{"compound": "β-Si₃N₄(0001) slab terminated by 6.0 NH₂ and 6.0 NH per square nanometer of surface", "system": "surface N atom (bonded to 2 H and Si, and to C of the adsorbate; donating 2 H bonds to N; 0.1 Å below the adsorbate-free surface's top heavy atom) beside intact adsorbed hexafluoroacetylacetone (enol), adsorbed at an areal density of 0.67/nm²", "method": "r2SCAN ΔSCF on r2SCAN+rVV10 geometries", "remark": "its lab check passed, but had no case like this; at best metastable, as a reacted form is lower", "binding energy Eb of the nitrogen 1s level with respect to the vacuum level of the surface without adsorbates (calibrated to one measured line) [eV]": 403.87, "N 1s chemical shift referenced to the substrate's own N 1s line [eV]": 3.45, "initial-state part of BE(N 1s) − BE(substrate N 1s) [eV]": 3.00, "N 1s core-level shift from the substrate line (final-state part only) [eV]": 0.45}
{"compound": "α-cristobalite SiO2(101) with 4.9 single silanols per nm²", "system": "N atom (in C12H31MoN4; bonded to 2 C and Mo; N-C 1.45 Å, N-Mo 1.97 Å) of the adsorbed product of the step O-H* + Mo(NtBu)2(NMe2)2 → O-Mo(NtBu)(NHtBu)(NMe2)2*, coverage 0.61 per nm²", "method": "r2SCAN ΔSCF on r2SCAN+rVV10 geometries", "remark": "its lab check passed, but had no case like this; the product may have lower forms", "binding energy Eb of the nitrogen 1s level with respect to the vacuum level of the surface without adsorbates (calibrated to one measured line) [eV]": 403.39}
{"compound": "(2×2)-O/Ru(0001) (0.25 ML, hcp hollow)", "system": "N atom (bonded to 2 C and Si) of intact adsorbed trimethyl(pyrrolidino)silane, adsorbed at an areal density of 0.99/nm²", "method": "r2SCAN ΔSCF on r2SCAN+rVV10 geometries", "remark": "its lab check passed, but had no case like this", "N 1s core-level binding energy relative to EF (calibrated against one experimental peak) [eV]": 398.04}
{"compound": "bare C54-TiSi2(001)", "system": "N atom (in N2; bonded to N) of reacted N2O (split into N2 (on Ti) and O (on Si and Ti)), coverage 0.64 per nm²", "method": "RPBE ΔSCF on r2SCAN+rVV10 geometries", "remark": "its lab check passed, but had no case like this; the thin slab distorts; the surface is metastable, as it has a lower form; other products may be lower", "N 1s core-level binding energy relative to EF (calibrated against one experimental peak) [eV]": 398.74}
{"compound": "InGaZnO₄ (amorphous, bare surface)", "system": "N atom (bonded to 2 C and Zr, and to In of the surface) of intact adsorbed Zr(NMe2)4, adsorbed at an areal density of 0.86/nm²", "method": "PBEsol ΔSCF on r2SCAN+rVV10 geometries", "remark": "its lab check passed, but had no case like this; one small patch, and a learned potential made the glass; partly dissociated, with a bond stretched by over 18%", "binding energy Eb of the nitrogen 1s level with respect to the vacuum level of the surface without adsorbates (calibrated to one measured line) [eV]": 403.94}
{"compound": "clean (110) surface of tungsten", "system": "N atom (in C8H23N4Zr; bonded to 2 C and Zr) of reacted Zr(NMe2)4 (split into C8H23N4Zr (on W) and H (on W)), adsorbed at an areal density of 0.88/nm²", "method": "r2SCAN ΔSCF on r2SCAN+rVV10 geometries", "remark": "its lab check passed, but had no case like this; other products may be lower; the hole is probably overscreened in this small cell; a charge-transfer final state, so the main line may lie higher", "N 1s core-level binding energy relative to EF (calibrated against one experimental peak) [eV]": 398.30}
{"compound": "clean (110) surface of molybdenum", "system": "N atom (bonded to 3 C, and to Mo of the surface) of intact adsorbed NEt3, adsorbed at an areal density of 0.89/nm²", "method": "PBEsol ΔSCF on r2SCAN+rVV10 geometries", "remark": "its lab check passed, but had no case like this", "N 1s core-level binding energy relative to EF (calibrated against one experimental peak) [eV]": 400.18}
{"compound": "hydroxylated monoclinic HfO2(001), with 7.6 bridging OH per nm²", "system": "N atom (in C8H25HfN4; bonded to 2 C and Hf, and to Hf of the surface) of reacted Hf(NMe2)4 (turned into C8H25HfN4 (with H from the slab, on Hf and O)), coverage 0.95 per nm²", "method": "PBEsol ΔSCF on r2SCAN+rVV10 geometries", "remark": "its lab check passed, but had no case like this; other products may be lower", "binding energy Eb of the nitrogen 1s level with respect to the vacuum level of the surface without adsorbates (calibrated to one measured line) [eV]": 403.01}